With GLLB-SC, we obtain for ordered Cd0.5Zn0.5Te (space group P3m1, no. 156) (+0.8% uniaxial strain along [1-100]) an electron band mass of 0.10 m₀.
With PBE, we obtain for Na2PtH4 (space group I4/mmm) a calculated electronic band gap of 2.14 eV.
Calculations on ordered W0.5Mo0.5O3 (space group Amm2, no. 38) (+1.5% biaxial strain in the (001) plane) with rev-vdW-DF2 yield an elastic strain energy of 7.413 meV/atom and a mean in-plane stress (negative in compression) of 6.406 GPa.
With rev-vdW-DF2, we obtain for RhCo (space group P-6m2, no. 187) a N(E) within ~0.2 eV of EF of 1.248 states/eV per atom, a Fermi-surface average of vF of 3.336 10⁵ m/s, a spin polarisation in the vicinity of the Fermi level of -6.52 % and a largest atomic spin magnetic moment of 1.851 μB.
With MS2, we obtain for NaFeAs (space group P4/nmm, no. 129) (-2.4% biaxial strain in the (001) plane) a calculated electronic band gap of 0.00 eV.
Calculations on MgAl3B8 (space group Pmmm, no. 47) (+3.6% biaxial strain in the (001) plane) with PET-MAD-S 1.6 (machine-learned potential) yield an average volume per atom of 9.1 Å^3/atom.
With LDA, we obtain for Co4GaGe3 (space group R3) (-1% biaxial strain in the (11-20) plane) a total magnetic moment per atom of 0.06 Bohr magnetons per atom.
Calculations on Mg2ZnO3 (space group C2/m) (-3% biaxial strain in the (001) plane) with PBEsol yield a static dielectric constant of 13.3.
With PBEsol, we obtain for CoNiAl2 (space group P2/m, no. 10) (+1.5% biaxial strain in the (010) plane, other dimensions held) a N(E) within ~0.2 eV of EF of 0.721 states/eV per atom, a Fermi-surface average of vF of 3.291 10⁵ m/s, a spin polarisation in the vicinity of the Fermi level of -37.89 %, a largest atomic spin magnetic moment of 0.718 μB, an elastic strain energy of 6.067 meV/atom and a mean in-plane stress (negative in compression) of 5.266 GPa.
Calculations on ordered In0.5Ga0.5AlO3 (space group R3, no. 146) (R3 order with 75% unlike pairs) with BLYP+D3 (remark: doubtful: it includes the strain energy of another functional's geometry) yield a total energy minus that of the R3 configuration in which 25% of pairs are unlike of 17.29 meV/atom.
With HSE06@PBE, we obtain for Sr2BiNbO6 (space group Pmm2, no. 25) a calculated electronic band gap of 2.79 eV.
With B3LYP, we obtain for Zr3Ge3N8 (space group C2) a calculated electronic band gap of 3.14 eV.
Calculations on Rb5Fe2NiO6 (space group I-42d, no. 122) with r2SCAN yield a largest atomic spin magnetic moment of 3.330 μB.
Calculations on a free-standing 2D crystal of PtS with r2SCAN yield an average nearest-neighbour interatomic distance of 2.317 Å, a vertical height h between the lowest and highest atoms of 3.742 Å, an a-axis length of 3.612 Å and an average distance from the S site to its 3 nearest neighbors of 2.317 Å.
Calculations on half-Heusler ScPdSb with r²SCAN+rVV10 (remark: without LO-TO splitting) yield an ω_max(Γ) of 218 cm⁻¹.
Calculations on ordered Sn0.5Ge0.5 (space group P6_3/mmc, no. 194) with GFN1-xTB (tight binding) (remark: doubtful: it relaxed to a cell whose proportions differ from the given one's by over 8%) yield an energy relative to the I-4m2 phase of -14.38 meV/atom.